Within r2SCAN, BeCd2O3 in Imm2 (ε_biax = -0.8% in the (001) plane) is found to have an energy relative to the unstrained cell of 0.567 meV/atom and a mean in-plane stress, positive in tension of -0.931 GPa. HfTiMnPt in P4mm was studied in r2SCAN, where its energy of formation equals -0.59 eV per atom. double perovskite Ba2ScNbO6 was studied in r2SCAN, where its energy of formation equals -3.43 eV per atom. LiTiPdIn in F-43m was studied in AM05, where its calculated smallest direct gap equals 1.059 eV. Within SevenNet-l3i5 (machine-learned potential), PbFCl-type lanthanum fluoride selenide in P4/nmm is found to have a lowest optical phonon at the zone centre (negative if imaginary) of 70.50 cm⁻¹. PbCdSnTe3 in P3m1 was studied in PET-OMAD-S (machine-learned potential), where its energy of formation equals -0.31 eV per atom. Within TASK, CsBaSb in P4/nmm (remark: doubtful) is found to have a hole mass (harmonic mean over directions) of 1.310 m_e. BaScSe2 in R-3m was studied in LDA, where its density of states within about 0.2 eV of the Fermi level equals 0.470 states/eV per atom and its mean Fermi velocity equals 5.087 10⁵ m/s. Ta2VSiC4 in P3m1 was studied in r2SCAN, where its calculated band gap equals 0.00 eV. NbVRe2 in Fm-3m was studied in MACE-MPA-0 (machine-learned potential) (remark: without LO-TO splitting), where its top optical phonon equals 247 cm⁻¹. V2Ru3 in I4/mmm was studied in PBEsol, where its elastic constant C33 equals 381.4 GPa, its elastic constant C44 equals 102.4 GPa, its Drude plasma energy (mean over directions) equals 3.583 eV, its Drude plasma energy (in the basal plane) equals 4.082 eV, its Drude plasma energy (along c) equals 2.275 eV and its resistivity times mean free path, ρλ (mean over directions) equals 12.19 10⁻¹⁶ Ω m². Within PET-OMAD-S (machine-learned potential), Ir4P4TeSe3 in R3 is found to have an elastic constant C44 of 118.7 GPa, a Poisson's ratio (Hill average) of 0.249, a longitudinal speed of sound in a polycrystal of 5.490 km/s, a transverse speed of sound in a polycrystal of 3.173 km/s and an elastic Debye temperature of 409.6 K. Within PBEsol, Pb3ZnSn2S6 in C2/m (in the Pb3CdSn2S6 lattice) is found to have a mean distance to the nearest neighbour of 2.660 Å and a mean distance from the Zn site to its 6 nearest neighbours of 2.652 Å. zinc aluminum telluride in P-42m was studied in PBEsol (remark: without LO-TO splitting), where its top optical phonon equals 352 cm⁻¹. Within TASK, CuZnSn2O6 in R3 (remark: doubtful: the cell's symmetry or starting geometry may have kept it from a lower structure) is found to have a calculated band gap of 0.00 eV. K4H2O2BrCl in Pm was studied in r2SCAN+D3(BJ)-ATM (remark: doubtful), where its hole mass (harmonic mean over directions) equals 3.611 m_e.